r²SCAN+SOC gives Pd5PtCu2 (I4/mmm) a mean atomic volume of 14.1 A^3/atom. optB86b-vdW predicts that Al1 Ba1 Pd1 Sr1 (R3m, rhombohedral) has a mean atomic volume of 35.1 A^3/atom.